Computed values

compound; space group; system; theory; result
La2AuCu; P4/mmm; -; PET-OMat-S (machine-learned potential); V/N 25.9 Å3/atom
SnMo2S5Se; Cm; -3% (001) biaxial strain, out-of-plane dimension fixed; rVV10; lowest zone-centre optic mode frequency (negative when imaginary) 76.85 cm⁻¹
LiCuAl2Se4; I-4; -; PET-MAD-S 1.6 (machine-learned potential); lowest zone-centre optic mode frequency (negative when imaginary) 68.06 cm⁻¹
NbWMo4; Cmm2; -; PBEsol; "density of states within about 0.2 eV of the Fermi energy 0.505 states/eV per atom; Voigt–Reuss–Hill shear modulus 118.6 GPa; Young's modulus (Voigt–Reuss–Hill average) 310.1 GPa; isotropically averaged Drude plasma energy 7.395 eV; directionally averaged resistivity–mean free path product 7.561 10⁻¹⁶ Ω m²; isotropic Poisson ratio (VRH) 0.307"
Na2ZnO2; I4/mmm; -; PBEsol; "Voigt–Reuss–Hill shear modulus 22.84 GPa; Young's modulus (Voigt–Reuss–Hill average) 59.26 GPa; elastic tensor component C11 77.57 GPa; elastic tensor component C12 21.56 GPa; elastic tensor component C13 23.94 GPa"
HfSn2S3Se3; P3m1; -; PBEsol+SOC; computed lowest direct bandgap 1.107 eV
RbHgInF6; P312; at the lattice parameters of RbHgScF6; DD-r2SCANH+SOC; computed band-gap energy 8.29 eV
MnPd5P; P4/mmm; -; PBEsol; "speed of sound (shear waves, polycrystal) 2.661 km/s; θ_D from the mean sound velocity 364.4 K"